Within r²SCAN, a Hg-for-Ag substitution (Hg(Ag)) in potassium silver fluoride KAgF4 in I4/mcm, #140 (1-in-4 replacement) is found to have a total spin moment per cell of 1 μB and a maximum spin magnetic moment on a single atom of 0.352 μB.
Mo substituting for Pt (site 3 of 3) in PtS in P42/m (1 in 16) was studied in SCAN+rVV10, where its total spin moment per cell equals 3.926 μB and its maximum spin magnetic moment on a single atom equals 2.760 μB.
Within SOGGA11, a Hf-for-vanadium substitution (Hf(V)) in Nb-V-Pt compound Nb2VPt in P42/mmc, #131 (1-in-8 replacement) (remark: doubtful: the cells may be in different spin or electronic states, so their differences needn't come from the stated change) is found to have a total spin moment per cell of 0.005 μB.
A Se-for-Cu substitution (Se(Cu)) in CuMoO4-III (1-in-4 replacement) was studied in AM05 (remark: not the ground state), where its total spin moment per cell equals 1 μB and its maximum spin magnetic moment on a single atom equals 0.342 μB.
An Au-for-P substitution (Au(P)) in wurtzite-derived Mg2PN3 (doped with 25% gold) was studied in EV93, where its total spin moment per cell equals 1.999 μB and its maximum spin magnetic moment on a single atom equals 0.483 μB.
Within LDA, a Pt-for-In substitution (Pt(In)) in pyrochlore In2Si2O7 (1-in-8 replacement) is found to have a total spin moment per cell of 1 μB and a maximum spin magnetic moment on a single atom of 0.418 μB.
A Re-for-Ge substitution (Re(Ge)) in phenacite-type Ge3N4 (1-in-18 replacement) was studied in PBEsol, where its total spin moment per cell equals 1.003 μB.
A neutral Sr monovacancy (V(Sr)) in Sr2PAt in R-3m, #166 (supercell of 28 atoms) was studied in PBEsol, where its total spin moment per cell equals 2.001 μB and its maximum spin magnetic moment on a single atom equals 0.201 μB.
Within r²SCAN, a neutral S interstitial in Rb2CoNi2S4 in Fmmm (36-atom cell) is found to have a total spin moment per cell of 4 μB and a maximum spin magnetic moment on a single atom of 1.064 μB.
Ga substituting for Nb in InNbO4 in P2/c (1 in 4) was studied in PBEsol, where its total spin moment per cell equals 2 μB and its maximum spin magnetic moment on a single atom equals 0.472 μB.
Within r²SCAN, Bi substituting for S (site 4 of 4) in Ag2ZnSiS4 in Pc (1 in 16) is found to have a total spin moment per cell of 1 μB and a maximum spin magnetic moment on a single atom of 0.241 μB.
Within r²SCAN, Cd substituting for Ag (site 1 of 2) in Ag2SiS3 in Cc (1 in 12) is found to have a total spin moment per cell of 1 μB and a maximum spin magnetic moment on a single atom of 0.193 μB.